First-principles data

At the rev-vdW-DF2 level, solid Hf2(C7H17N2O)2(OiPr)6 (C7H17N2O has SMILES CN(C)CC([O-])CN(C)C) (molecular crystal, space group C2/c, 4 formula units per primitive cell, hypothetical packing copied from the Zr analogue, an ordered model of a disordered crystal) shows an average length of the Hf–O bonds of 2.091 angstrom, an average length of the Hf–N bonds of 2.500 angstrom, a mean ligand-bridged Hf–Hf distance of 3.257 angstrom, a smallest intermolecular N–H separation of 2.46 angstrom, a smallest intermolecular C–H separation of 2.70 angstrom and a closest intermolecular H···H contact of 2.21 angstrom. At the rev-vdW-DF2 level, solid Hf(C8H14NO2)2(NEt2)2 (C8H14NO2 has SMILES COCCN=C(C)C=C(C)[O-]) (molecular crystal, space group P21/c, 4 formula units per primitive cell, hypothetical packing copied from the Zr analogue) shows an average length of the Hf–O bonds of 2.064 angstrom, an average length of the Hf–N bonds of 2.222 angstrom, a closest intermolecular H···H contact of 2.20 angstrom, a smallest intermolecular C–H separation of 2.78 angstrom and a smallest intermolecular O–H separation of 2.70 angstrom.